At the rev-vdW-DF2 level, the band of the antisymmetric Si-N stretch of N bonded to Hf and three Si (the lower in wavenumber of 2 such; one mode per cell) at the reacting site after the step N-H* + HfCl4 → N-HfCl3* + HCl on a-Si3N4 with 4.3 NH2 sites/nm² and 4.3 NH sites/nm² (computational cell 1.2 nm² in area) (remark: not checked against measurements; one small patch, and a learned potential made the glass; the product may have lower forms) shows a per-cell infrared absorption intensity for light polarized normal to the surface of 10 km/mol.
According to r²SCAN+rVV10, the band of the O-H stretch of hydrogen-bonded OH bonded to Si (the 3rd highest in wavenumber of 3 such; one mode per cell) at the reacting site after the step O-H* + SiMe3(OEt) → O-SiMe2(OEt)* + CH4 on a-SiO2 (4.1 OH/nm²) (computational cell 1.5 nm² in area) (remark: not checked against measurements; one small patch, and a learned potential made the glass; the product may have lower forms) has a per-cell infrared absorption intensity for light polarized normal to the surface of 78 km/mol.
According to r²SCAN+rVV10, the band of the scissor of AsH2 bonded to Si (one mode per cell) at the reacting site after the step AsH3(g) → AsH2* + H* (at two bonded surface atoms (bare Si and bare Si)) on (110)-oriented silicon with hydrogen surface termination outside the reaction site (computational cell 1.3 nm² in area) (remark: not checked against measurements; the product may have lower forms) has a per-cell infrared absorption intensity for light polarized normal to the surface of 0.1 km/mol.
At the rev-vdW-DF2 level, the band of the symmetric C-H stretch of CH3 bonded to Al (one mode per cell) at the reacting site after the step AlHMe2 → AlMe2* + H* on clean Mo(110) (computational cell 1.1 nm² in area) (remark: not checked against measurements; the product may have lower forms) shows a per-cell infrared absorption intensity for light polarized normal to the surface of 6.6 km/mol.
At the rev-vdW-DF2 level, the band of the Si-H stretch of SiH bonded to three Si (one mode per cell) at the reacting site after the step AsH3(g) → AsH2* + H* (at the two atoms of one dimer (bare Si and bare Si)) on clean Si0.75Ge0.25(001)-2×1 (2.4 nm² cell) (remark: not checked against measurements; the product may have lower forms) shows a per-cell infrared absorption intensity for light polarized normal to the surface of 12 km/mol.
According to r²SCAN+rVV10, the band of the bend of OH bonded to two Al (the highest in wavenumber of 4 such; one mode per cell) at the reacting site after the step O-H* + HfCl4 → O-HfCl3* + HCl on a-Al2O3 (7.2 OH/nm²) (computational cell 1.1 nm² in area) (remark: not checked against measurements; one small patch, and a learned potential made the glass; other bonds also changed, which the equation doesn't show; the product may have lower forms) has a per-cell infrared absorption intensity for light polarized normal to the surface of 5.3 km/mol.
At the rev-vdW-DF2 level, the band of the bend of IrH bonded to 9 Ir and Si (the lower in wavenumber of 2 such; one mode per cell) at the reacting site after the step SiH3* → SiH2* + H* (earlier: SiH4 dissociates at its bond to H) on clean Ir(111) (computational cell 1.0 nm² in area) (remark: not checked against measurements; one H had left the Si atom beforehand, which the equation doesn't show; the product may have lower forms) shows a per-cell infrared absorption intensity for light polarized normal to the surface of 0.0 km/mol.
According to rev-vdW-DF2, the band of the antisymmetric Si-H stretch of SiH2 bonded to two O (one mode per cell) at the reacting site after the step O-SiH2(NEt2)* + H2O → O-SiH2(OH)* + HNEt2 (earlier: SiH2(NEt2)2 binds at O-H and loses NEt2 as HNEt2) on a-InGaZnO4 (6.9 OH/nm²) (computational cell 1.2 nm² in area) (remark: not checked against measurements; one small patch, and a learned potential made the glass; the product may have lower forms) has a per-cell infrared absorption intensity for light polarized normal to the surface of 57 km/mol.